Ti₂CSn MAX phase (space group P6₃/mmc) by DFT-PBE (remark: doubtful: the k-mesh, or the interpolation on it, may be too coarse) => density of states within about 0.2 eV of the Fermi level 0.484 states/eV per atom
TaMoN₂ (space group P4/mmm), lattice fixed to that of TaNbN₂ by DFT-PBE => density of states within about 0.2 eV of the Fermi level 0.600 states/eV per atom, largest spin moment on one atom 0.000 μB
TaW₂Mo₃ (space group Pm), under uniaxial strain of +1.5% in the [100] direction by DFT-PBE => density of states within about 0.2 eV of the Fermi level 0.447 states/eV per atom
CoCu (space group Pm-3m) by DFT (r2SCAN) => density of states within about 0.2 eV of the Fermi level 0.829 states/eV per atom, mean Fermi velocity 3.525 10⁵ m/s, spin polarisation near the Fermi level -64.75 %, largest spin moment on one atom 1.787 μB
dimolybdenum nitride (Mo₂N) (space group I4₁/amd), (001) in-plane biaxial strain of +2.4% by DFT-PBE => density of states within about 0.2 eV of the Fermi level 0.675 states/eV per atom
TiSi2 (space group Immm) by DFT (LDA) => density of states within about 0.2 eV of the Fermi level 0.468 states/eV per atom, mean Fermi velocity 5.819 10⁵ m/s
Pt₄GeSi₃ (space group Pm), -1.5% strain along the [010] axis, no transverse cell relaxation by DFT-PBEsol => density of states within about 0.2 eV of the Fermi level 0.230 states/eV per atom, energy relative to the unstrained cell 2.760 meV/atom, uniaxial stress, positive in tension -3.876 GPa
CoNi₂Sn₆ (space group P-3m1) by DFT-PBE => density of states within about 0.2 eV of the Fermi level 0.458 states/eV per atom
Sr₂CuSbO₆ (space group Fm-3m) by DFT-PBEsol => density of states within about 0.2 eV of the Fermi level 0.333 states/eV per atom, spin polarisation near the Fermi level 10.52 %, largest spin moment on one atom 0.103 μB
3C-metallic silver, under uniaxial strain of -2% in the [001] direction by DFT (r2SCAN) => density of states within about 0.2 eV of the Fermi level 0.262 states/eV per atom, mean Fermi velocity 14.64 10⁵ m/s
Ti2CN (space group Pmm2), -0.8% uniaxial strain along [010] by DFT-PBEsol => density of states within about 0.2 eV of the Fermi level 0.753 states/eV per atom, mean Fermi velocity 2.337 10⁵ m/s, energy relative to the unstrained cell 0.800 meV/atom, uniaxial stress, positive in tension -3.299 GPa
WGeSi (space group I4mm), (001) in-plane biaxial strain of -1.5% by DFT-PBEsol => density of states within about 0.2 eV of the Fermi level 0.179 states/eV per atom, mean Fermi velocity 5.055 10⁵ m/s, energy relative to the unstrained cell 10.14 meV/atom, mean in-plane stress, positive in tension -7.657 GPa